DFT results

[PBE] orthorhombic Li2TaNbO6 (Amm2) (remark: doubtful: it includes the strain energy of another functional's geometry): heat of formation = -2.56 eV/atom
[PET-OMat-S (machine-learned potential)] tetragonal FeCo2Zn (P4/mmm): C44 = 116.4 GPa, Poisson's ratio from the Hill-averaged bulk and shear moduli = 0.302, polycrystalline longitudinal elastic wave velocity vl = 5.593 km s⁻¹, isotropic aggregate VS = 2.977 km s⁻¹, Debye characteristic temperature from elastic data = 436.9 K